Q: What does DFT-LDA give for Sb2Te2S (R3m)?
A: The lowest zone-center optical phonon frequency (negative if imaginary) is 53.96 cm-1.

Task: estimate the PBE+D3(BJ) result for greenockite (cadmium sulphide).
Answer: lowest zone-center optical phonon frequency (negative if imaginary) 37.33 cm-1

Q: What does GFN1-xTB (tight binding) give for GeSi3 (C2/m) (at a pressure of 1 GPa)?
A: The lowest zone-center optical phonon frequency (negative if imaginary) is 76.02 cm-1.

Task: estimate the DFT-LDA result for MoZrSe4 (P-6m2) ((0001) plane strained biaxially by +2%).
Answer: lowest zone-center optical phonon frequency (negative if imaginary) 18.59 cm-1

Task: estimate the PET-MAD-S 1.6 (machine-learned potential) result for Cs2NaCl3 (P-3m1).
Answer: lowest zone-center optical phonon frequency (negative if imaginary) 44.17 cm-1

Task: estimate the GGA-PBEsol result for rutile titanium dioxide (P42/mnm) ((001)-plane biaxial strain: +1%, cell clamped out of plane) (remark: doubtful: two programs disagree under PBEsol).
Answer: lowest zone-center optical phonon frequency (negative if imaginary) -77.35 cm-1

Q: What does GGA-PBEsol give for TeSe (P4/mmm) (-2.25% axial strain in the [110] direction)?
A: The lowest zone-center optical phonon frequency (negative if imaginary) is 87.08 cm-1.

Q: What does GGA-PBEsol give for ScGaSb2 (P3m1)?
A: The lowest zone-center optical phonon frequency (negative if imaginary) is 21.58 cm-1.

Task: estimate the GGA-PBEsol result for PdF2 (palladium(II) fluoride) (P42/mnm) (lattice fixed to that of NiF2).
Answer: lowest zone-center optical phonon frequency (negative if imaginary) -184.5 cm-1

Task: estimate the SevenNet-0 (machine-learned potential) result for LaYAl2O6 (P4/mmm).
Answer: lowest zone-center optical phonon frequency (negative if imaginary) -85.88 cm-1

Task: estimate the PET-OMAD-S (machine-learned potential) result for InGaAlAs3 (Imm2).
Answer: lowest zone-center optical phonon frequency (negative if imaginary) 53.19 cm-1

Task: estimate the GFN1-xTB (tight binding) result for Ti3CN2 (P-3m1) (+1.5% biaxial strain in the (0001) plane).
Answer: lowest zone-center optical phonon frequency (negative if imaginary) 117.3 cm-1

Q: What does PET-OMAD-S (machine-learned potential) give for MoPt2-type VNi2 (-2% axial strain in the [100] direction)?
A: The lowest zone-center optical phonon frequency (negative if imaginary) is 185.1 cm-1.

Q: What does GGA-PBE give for NaLaHf2O6 (P4/mmm)?
A: The lowest zone-center optical phonon frequency (negative if imaginary) is -76.20 cm-1.

Q: What does GGA-PBEsol give for SrCaPI (Pmm2)?
A: The lowest zone-center optical phonon frequency (negative if imaginary) is 32.59 cm-1.

Task: estimate the PET-OMat-S (machine-learned potential) result for TiIrNi2Si8 (Cmmm).
Answer: lowest zone-center optical phonon frequency (negative if imaginary) -92.60 cm-1